Relaxed structures from a DFT study of a free-standing (011) film of 10 cation layers cut from polar orthorhombic (Pca21) Hf0.5Zr0.5O2; polar axis c, Hf and Zr in alternate planes, bare

They can include metastable forms, forms that only their symmetry keeps from distorting, and reference structures, such as a clean host or a free molecule. Many lattices were held, and may come from another functional. Learned potentials proposed many of the starting structures, and made any amorphous part.

A film (10 Hf, 40 O and 10 Zr atoms), relaxed in r2SCAN+rVV10:
60
Lattice="5.2481 0 0 0.0182 7.1418 0 0 0 31.5" pbc="T T F"
O 2.702 6.772 6.997
O 3.718 3.043 7.522
Hf 2.344 1.476 7.766
Zr 2.771 5.002 7.927
O 1.358 3.413 8.123
O 0.424 1.004 8.226
O 4.512 5.139 8.904
Hf 4.95 2.973 9.201
O 3.162 1.307 9.525
O 1.904 5.731 9.568
Zr 0.188 6.823 9.842
O 0.324 1.599 10.608
O 3.752 3.549 10.98
O 1.173 3.741 11.208
Zr 2.299 1.954 11.356
O 4.304 6.361 11.493
Hf 2.504 5.242 11.625
O 1.634 7.057 11.683
O 3.743 1.629 12.864
Zr 5.006 3.496 12.875
Hf 0.069 0.118 13.169
O 1.178 1.966 13.194
O 3.328 4.594 13.342
O 0.848 5.231 13.336
O 3.995 6.933 14.686
Hf 2.746 1.742 14.828
O 1.338 0.111 14.881
O 4.509 2.896 14.938
Zr 2.397 5.395 15.063
O 1.826 3.402 15.442
O 3.716 5.16 16.58
O 3.239 1.149 16.724
Hf 0.078 3.568 16.722
O 1.058 5.426 16.68
Zr 5.014 7.063 16.667
O 0.639 1.618 17.207
O 4.017 3.381 18.323
O 1.382 3.653 18.483
Zr 2.434 1.805 18.555
Hf 2.748 5.228 18.572
O 4.459 6.501 18.574
O 1.816 6.963 18.923
O 3.786 1.559 20.106
Zr 5.079 3.494 20.203
Hf 0.14 0.009 20.304
O 1.17 1.85 20.309
O 3.311 4.679 20.417
O 0.746 5.19 20.739
O 4.035 6.882 21.816
O 1.314 0.103 22.14
Hf 2.786 1.612 22.054
O 4.496 2.887 22.125
Zr 2.516 5.387 22.392
O 1.85 3.369 22.568
Hf 0.196 3.559 23.739
Zr 5.088 7.112 23.711
O 3.268 0.889 23.82
O 3.95 5.067 23.777
O 1.156 5.411 23.985
O 0.428 1.748 24.503
